DFT results

| Formula | Symmetry | Case | Method | Remark | E<sub>surf</sub> [J m⁻²] |
|---|---|---|---|---|---|
| Sc4NiRh | I422 | (100) surface | DFT (r2SCAN) | - | 1.41 |
| orthorhombic WAlB (tungsten aluminium boride) | Cmcm | (111)-oriented surface | DFT (r2SCAN) | - | 2.17 |
| hexagonal Ni<sub>2</sub>Ga | P6<sub>3</sub>/mmc | (10-13)-oriented surface, nonmagnetic calculation | DFT (r2SCAN) | - | 1.89 |
| monoclinic Ba<sub>2</sub>CaSn<sub>2</sub>N<sub>2</sub> | P2<sub>1</sub>/m | (110)-oriented surface | DFT (r2SCAN) | - | 0.49 |
| orthorhombic MoBe | Cmcm | (010)-oriented surface | DFT (r2SCAN) | - | 3.00 |
| Mg4ZnSe5 | P21 | (101) surface | DFT (r2SCAN) | - | 0.48 |
| tetragonal Mn<sub>7</sub>Ni<sub>9</sub> | I4/mmm | (101)-oriented surface | DFT (r2SCAN) | - | 2.34 |
| chalcopyrite ZnGeSb2 | I-42d | (213) surface | DFT (PBEsol) | - | 0.62 |
| monoclinic Sb<sub>3</sub>AsTe<sub>6</sub> | P2<sub>1</sub>/m | (20-3)-oriented surface | r2SCAN+D4 | - | 0.19 |
| orthorhombic ordered MgTe<sub>0.75</sub>S<sub>0.25</sub> | Pmm2 | (010)-oriented surface | DFT (r2SCAN) | - | 0.40 |
| triclinic ZnSnGeAsP | P1 | (001)-oriented surface | DFT (r2SCAN) | may be polar | 0.59 |
| Ca2BiO4 | Pbam | (011) surface | DFT (r2SCAN) | - | 0.67 |
| tetragonal BaPdGa<sub>6</sub> | P4/mmm | (101)-oriented surface | DFT (r2SCAN) | - | 0.90 |
| chalcopyrite cadmium tin diphosphide | I-42d | (110)-oriented surface | r2SCAN+rVV10 | - | 0.83 |
| orthorhombic Sm<sub>2</sub>Ir<sub>2</sub>Cu | Immm | (001)-oriented surface | DFT (r2SCAN) | - | 1.28 |
| hexagonal SrTa<sub>4</sub>O<sub>11</sub> | P6<sub>3</sub>22 | (10-10)-oriented surface | DFT (r2SCAN) | - | 1.23 |